Computed values

Compound  Symmetry  Method  K0 [GPa]
K4Hf5O12  P-3m1  r2SCAN meta-GGA  147
URb2Si4O12  No. 2  r2SCAN+rVV10  38
IrMg4La  No. 189  r2SCAN meta-GGA  53
Sn2Al2Ba3  No. 71  DFT (PBEsol)  34